{"compound": "monoclinic hafnium(IV) oxide", "space_group": "P21/c", "system": "vacancy–tungsten complex (VO–WHf), charge 0, spin 1, on the O site with 4 Hf at a mean 2.20 Å, about C1 symmetry, nucleus: Hf with 6 O at 2.02 to 2.24 Å, 3.36 Å from the atom with the most spin", "method": "DD-PBE0 on HSE06 geometries", "atomic spin population (Voronoi partitioning) [electrons]": -0.010}
{"compound": "4H-SiC", "space_group": "P63mc", "system": "Ti on Si's site next to interstitial H, 4H polytype, charge 0, spin 1/2, on the quasi-cubic site of Si, about Cs symmetry, nucleus: Si with 4 C at 1.88 to 1.91 Å, 3.39 Å from the atom with the most spin", "method": "DD-PBE0 on HSE06 geometries", "remark": "this charge is never the stable one", "atomic spin population (Voronoi partitioning) [electrons]": 0.019}